Ba4Rh2AgAuN2 (space group I4/mmm)
functional: LDA
density of states within about 0.4 eV of the Fermi level: 0.379 states/eV per atom
energy of mixing from Ba2RhAgN and Ba2RhAuN in the P4/mmm structure: -0.343 meV/atom

Zn3SSeTe (space group Imm2)
functional: GGA-PBEsol
formation energy: -0.59 eV/atom

MoCr4 (space group I4/m), (100) surface, 9.7 Å film
functional: r²SCAN+rVV10
density of states within about 0.2 eV of the Fermi level: 0.874 states/eV per atom

MgPb2Se3 (space group P-3m1)
functional: HISS
calculated widest gap near the Fermi level: 1.000 eV
calculated gap between filled and empty levels: 1.000 eV